Computed values

Q: What does r²SCAN give for KAu₃Sn₃ [#59]?
A: The mean Bader atomic volume of potassium is 19.6 Å³, the mean Bader atomic volume of gold is 26.4 Å³ and the mean Bader atomic volume of tin is 23.8 Å³.

Q: What does r²SCAN give for K2CuF8 [C2/m]?
A: The per-atom electron population of the occupied K(3p) states is 6.0, the occupied K 3p band center relative to the valence band maximum is -9.95 eV, the per-atom electron population of the occupied Cu(3d) states is 8.6, the occupied Cu 3d band center relative to the valence band maximum is -4.11 eV, the per-atom electron population of the occupied F(2p) states is 5.4 and the occupied F 2p band center relative to the valence band maximum is -2.38 eV.

Q: What does r²SCAN give for Ni₄SnSe₈ [#216]?
A: The mean Bader atomic volume of nickel is 11.0 Å³, the mean Bader atomic volume of tin is 22.4 Å³ and the mean Bader atomic volume of selenium is 26.5 Å³.

Q: What does r²SCAN give for Ti₇Cr₆ [#12]?
A: The resistivity × MFP, worst axis is 63.5 ×10⁻¹⁶ Ω m².

Q: What does r2SCAN+rVV10 give for C6H5ClIN [P212121]?
A: The conduction-band effective mass is 4.10 m0.

Q: What does r2SCAN+rVV10 give for Na2CeCuCl8 [P-1]?
A: The volume per atom is 25.2 A^3/atom.

Q: What does r2SCAN+rVV10 give for SnGe2F6 [C2/c]?
A: The m_h* (⊥ ab plane) is 1.1 m0, the a-axis hole mass m_h,a is 2.5 m0 and the m*_h,b is 12 m0.

Task: estimate the r²SCAN result for Cs₄Ag₂BiSb [#38].
Answer: r²SCAN energy gap without spin-orbit interaction 1.39 eV

Q: What does r2SCAN+rVV10 shifted to the HSE06 gap give for BaSr₂PbBr₈ [#47]?
A: The refractive index along the a axis at 589 nm is 1.98, the refractive index n along [010] at λ = 589 nm is 1.99 and the refractive index at 589 nm for light polarized along c is 1.98.

Q: What does r2SCAN+rVV10 give for C₁₁H₁₀Cl₂N₂O₄ [#2]?
A: The volume per atom is 10.5 A^3/atom.

Q: What does r2SCAN+rVV10 give for NaLi₂ICl₆ [#1]?
A: The computed bandgap is 2.32 eV.

Q: What does r²SCAN give for CaYbZn4 [Imm2]?
A: The Ca-3d N(E_F) per eV per Ca atom is 0.52, the Yb-5d N(E_F) per eV per Yb atom is 0.85, the Yb-4f N(E_F) per eV per Yb atom is 1.00 and the Zn-3d N(E_F) per eV per Zn atom is 0.006.